First-principles data

According to BLYP, Cr1 Mo3 N4 (space group P-3m1) has a density of states within about 0.4 eV of the Fermi level of 0.502 states/eV per atom.

According to PBEsol, the neutral platinum vacancy in Al1 Cu1 Pt2 (space group P4/mmm) (32-atom cell) has a density of states within about 0.4 eV of the Fermi level of 0.229 states/eV per atom.

According to PBEsol, Bi2 In1 Tl1 (space group Pmma) has a density of states within about 0.4 eV of the Fermi level of 0.485 states/eV per atom.

According to PBEsol, Cd substituting for V in CrVO3 (space group R3c) (1 in 8) has a density of states within about 0.4 eV of the Fermi level of 0.420 states/eV per atom, a spin polarisation near the Fermi level of -85.85 %, a net spin moment of the cell of 11 μB and a largest spin moment on one atom of 2.107 μB.

According to PBEsol, a bismuth-on-tantalum substitution in Mo1 S3 Ta1 Te1 (space group P3m1) (1 in 4) has a density of states within about 0.4 eV of the Fermi level of 0.233 states/eV per atom.

According to PBE, a neutral Ga vacancy (next to 4 As) in Ga2AsSb (space group R3m) (32-atom cell) has a density of states within about 0.4 eV of the Fermi level of 0.242 states/eV per atom.

According to AM05, B4 Co6 Y1 Zr1 (space group P6/mmm) has a density of states within about 0.4 eV of the Fermi level of 0.546 states/eV per atom.

According to revPBE, Ag3Pt (space group Pm-3m) has a density of states within about 0.4 eV of the Fermi level of 0.295 states/eV per atom and an energy of mixing from Ag and Pt in the Fm-3m structure of 10.74 meV/atom.

At the PBE+D3(BJ) level, S substituting for Te in ZrPtSe3Te (space group P3m1) (1 in 4) shows a density of states within about 0.4 eV of the Fermi level of 0.234 states/eV per atom.

At the PBEsol level, Mo1 N2 W1 (space group P63/mmc) shows a density of states within about 0.4 eV of the Fermi level of 0.421 states/eV per atom.

According to PBEsol, Al3 As4 Ga1 (space group Pm-3m) has a density of states within about 0.4 eV of the Fermi level of 0.422 states/eV per atom.

According to RPBE, Ge1 Hf1 Si1 Zr1 (space group Pmn21) has a density of states within about 0.4 eV of the Fermi level of 0.276 states/eV per atom.